Simulation summary

Within PBEsol+D3(BJ), ordered Mg0.5Zn0.25Cd0.25S (I-4) (remark: doubtful: it includes the strain energy of another functional's geometry) is found to have a mixing energy relative to MgZnS2 and MgCdS2 in the I-42d structure of 2.431 meV/atom.